DFT results

DFT-HSE06 run on c-BN, B_{N}, charge -1, spin 1/2, about C3v symmetry, nucleus: B with 3 N at 1.55 Å and 1 B at 1.73 Å, 1.73 Å from the atom with the most spin (remark: in a test radical the isotropic part was over 25% off the all-electron value) finished: isotropic ¹¹B hyperfine coupling a = 176 MHz, axial ¹¹B hyperfine coupling b (A∥ = a + 2b) = 29.6 MHz